First-principles data

crystal, case, method, remark, result
bare Co(0001), "surface Co atom (bonded to 2 H and 9 Co; 0.1 Å above the adsorbate-free surface's top heavy atom) beside the adsorbed product of the step H2 → H* + H* (H2 dissociates at a bond to H), coverage 1.19 per nm²", PBEsol ΔSCF on r²SCAN+rVV10 geometries, "its calibration, in a metal, may not carry over; the product may have lower forms; about the mean of a spin-split line", "Co 2p3/2 binding energy (referenced to the Fermi level, calibrated to one measured line) 778.17 eV"
pristine (-111) facet of m-HfO2, "Co atom (in C12H10Co2O6; bonded to 5 C and Co, and to O of the surface) of reacted dicobalt hexacarbonyl tert-butylacetylene (rearranged), adsorption density 0.76 nm⁻²", HSE06 ΔSCF on r²SCAN+rVV10 geometries, "its lab check passed, but had no case like this; its calibration, in a metal, may not carry over; other products may be lower; less sure, as electrons probably drifted into a level that the hole pulls down; less sure for a transition metal in a compound", BE(Co 2p3/2) relative to E_vac of the surface prior to adsorption (single-line experimental calibration) 786.94 eV
pristine (-111) facet of m-ZrO2, "Co atom (bonded to 5 C and Co; one of 2 alike) of intact adsorbed dicobalt hexacarbonyl tert-butylacetylene, adsorption density 0.75 nm⁻²", PBEsol ΔSCF on r²SCAN+rVV10 geometries, "its lab check passed, but had no case like this; its calibration, in a metal, may not carry over; at best metastable, as a reacted form is lower; less sure for a transition metal in a compound", BE(Co 2p3/2) relative to E_vac of the surface prior to adsorption (single-line experimental calibration) 785.36 eV